With HSE06 ΔSCF on r2SCAN geometries, we obtain for a vacancy of In in InGaZnO4 (space group P2/m) (Ga and Zn ordered in rows, charge -3, on the In site with 6 O at 2.15 to 2.21 Å, atom: O with 1 Zn at 1.88 Å and 2 In at 2.06 Å, 2.4 Å from the defect) (remark: such values missed their lab check) an O 1s BE shift referenced to the same crystallographic site in the pristine host of -1.85 eV and an O 1s core-level binding energy shift relative to the average over O sites in the perfect crystal of -2.09 eV.